crystal	case	theory	remark	silicon partial atomic charge (IAO scheme, ground state) [e]
HfO2/SiO2 on Si(001)	Si atom (bonded to 3 O at 1.62 to 1.67 Å and 1 Si at 2.39 Å; 1.3 Å from the defect's centre; 2.5 Å into the amorphous SiO2 from the Si/SiO2 interface at the channel's lower face) at an O vacancy (charge 0; 2.2 Å into the amorphous SiO2 from the Si/SiO2 interface at the channel's lower face) in a stack	DFT-HSE06	one small model of the interface	1.35
SiO2/Si(001)	Si atom (bonded to 2 O at 1.62 to 1.63 Å and 2 Si at 2.40 to 2.43 Å; 1.4 Å from the defect's centre; 0.1 Å into the amorphous SiO2 from the interface) at an O vacancy (charge 0; 1.4 Å into the amorphous SiO2 from the interface) in a stack	DFT-HSE06	one small model of the interface	0.96
SiO2 on 4H-SiC(11-20)	Si atom (bonded to 4 O at 1.61 to 1.63 Å; 4.8 Å into the amorphous SiO2 from the interface) in a stack	DFT-HSE06	one small model of the interface	1.84